First-principles data

Calculations on LaPS (space group Imm2) with PBE yield an energy of formation of -1.62 eV per atom.
With r2SCAN, we obtain for TiF4 (space group I-4, tetragonal) an energy of formation of -3.60 eV per atom. In experiments on TiF4 (amorphous), the formation enthalpy is -1649.3 kJ/mol (298 K).
Calculations on LuK2RbBr6 (space group Pc, monoclinic) with r2SCAN+rVV10 yield a volume of 34.9 Å³ per atom.
Calculations on cubic perovskite YbCsF3 with PBE yield a volume of 20.4 Å³ per atom.
Calculations on W2Mg3Cl12 (space group P-31m, trigonal) with r2SCAN+U yield a volume of 24.6 Å³ per atom.
With r2SCAN, we obtain for TiCrGe (space group P-62m) a net moment of 0.58 μB per atom.
Calculations on Os2HfB (space group Pnma, orthorhombic) with r2SCAN yield an energy of formation of -0.47 eV per atom.
With r2SCAN, we obtain for SnGaNi4Mg2 (space group P4/mmm, tetragonal) an energy of formation of -0.26 eV per atom.
Calculations on SrThZn4Si4 (space group P4/mmm) with r2SCAN+rVV10 yield a volume of 18.4 Å³ per atom.
With r2SCAN, we obtain for PaInF6 (space group I4, tetragonal) a net moment of 0.00 μB per atom.
With PBE, we obtain for Ca2KIO6 (space group P-31m, trigonal) a volume of 20.2 Å³ per atom.
With r2SCAN, we obtain for Mn5FeC3 (space group Pmn21) a net moment of 1.72 μB per atom.